Computed values

tetragonal FeO₆OsSr₂ by DFT-r2SCAN → gain of the lowest order found, collinear or not, over the try's own 0.0 meV per magnetic atom, gain of a non-collinear order with the crystal held 0.0 meV per magnetic atom, gain of a non-collinear order over the lowest collinear one 0.0 meV per magnetic atom, gain of a non-coplanar order over the lowest flat or collinear one 0.0 meV per magnetic atom, lead of the lowest order, collinear or not, over parallel spins 161 meV per magnetic atom, magnetisation with spins free to turn 0.00 T
O3-CrKS₂ by DFT-r2SCAN → gain of the lowest order found, collinear or not, over the try's own 0.0 meV per magnetic atom, gain of a non-collinear order with the crystal held 0.0 meV per magnetic atom, gain of a non-collinear order over the lowest collinear one 0.0 meV per magnetic atom, gain of a non-coplanar order over the lowest flat or collinear one 0.0 meV per magnetic atom, lead of the lowest order, collinear or not, over parallel spins 0.0 meV per magnetic atom, magnetisation with spins free to turn 0.43 T
Co₂InNaS₄ (No. 164) by DFT-r2SCAN → gain of the lowest order found, collinear or not, over the try's own 3.5 meV per magnetic atom, gain of a non-collinear order with the crystal held 3.3 meV per magnetic atom, angle between the nearest spins that lie on no one line 120 °, gain of a non-collinear order over the lowest collinear one 2.8 meV per magnetic atom, gain of a non-coplanar order over the lowest flat or collinear one 0.0 meV per magnetic atom, lead of the lowest order, collinear or not, over parallel spins 118 meV per magnetic atom
Fe₂O₆Zn₃ (No. 160) by r²SCAN+U → gain of the lowest order found, collinear or not, over the try's own 12.8 meV per magnetic atom, gain of a non-collinear order with the crystal held 12.6 meV per magnetic atom, angle between the nearest spins that lie on no one line 120 °, gain of a non-collinear order over the lowest collinear one 11.0 meV per magnetic atom, gain of a non-coplanar order over the lowest flat or collinear one 0.0 meV per magnetic atom, lead of the lowest order, collinear or not, over parallel spins 153 meV per magnetic atom
AlCMn₃ (No. 221) by DFT (LDA) → gain of the lowest order found, collinear or not, over the try's own 23.2 meV per magnetic atom, net moment per magnetic atom with spins free to turn 1.68 μB, magnetisation with spins free to turn 0.95 T, lead of the lowest order, collinear or not, over parallel spins 0.0 meV per magnetic atom
spinel ZnFe2O4 (Fd-3m) by r²SCAN+U → gain of the lowest order found, collinear or not, over the try's own 0.6 meV per magnetic atom, gain of a non-collinear order with the crystal held 0.7 meV per magnetic atom, angle between the nearest spins that lie on no one line 60 °, gain of a non-collinear order over the lowest collinear one 0.6 meV per magnetic atom, gain of a non-coplanar order over the lowest flat or collinear one 0.0 meV per magnetic atom, lead of the lowest order, collinear or not, over parallel spins 7 meV per magnetic atom
double perovskite Ba₂MnMoO₆ by r²SCAN+U → gain of the lowest order found, collinear or not, over the try's own 0.0 meV per magnetic atom, gain of a non-collinear order with the crystal held 0.0 meV per magnetic atom, gain of a non-collinear order over the lowest collinear one 0.0 meV per magnetic atom, gain of a non-coplanar order over the lowest flat or collinear one 0.0 meV per magnetic atom, lead of the lowest order, collinear or not, over parallel spins 12 meV per magnetic atom, magnetisation with spins free to turn 0.00 T
FeInMgS₄ (No. 156) by DFT-r2SCAN → gain of the lowest order found, collinear or not, over the try's own 35.8 meV per magnetic atom, gain of a non-collinear order with the crystal held 33.1 meV per magnetic atom, angle between the nearest spins that lie on no one line 120 °, gain of a non-collinear order over the lowest collinear one 24.1 meV per magnetic atom, gain of a non-coplanar order over the lowest flat or collinear one 0.0 meV per magnetic atom, lead of the lowest order, collinear or not, over parallel spins 332 meV per magnetic atom